Computed values

WIrO5 (Amm2) by DFT-HSE06 => volume per atom 12.8 Å³/atom
Ag2Sc3Mg (P4/mmm), same cell size and shape as MgSc3Pd2 by DFT-r2SCAN => DOS near EF (about ±0.2 eV) 0.822 states/eV per atom
Ni2AuSn2 (P3m1) by DFT-PBEsol => heat of formation -0.25 eV atom⁻¹
Rb4SSe (P4/mmm) by HSE03+SOC => calculated smallest direct gap 2.505 eV, G_VRH 7.45 GPa, E_VRH 19.29 GPa, elastic tensor component C11 25.15 GPa, elastic tensor component C12 12.33 GPa, elastic tensor component C13 9.45 GPa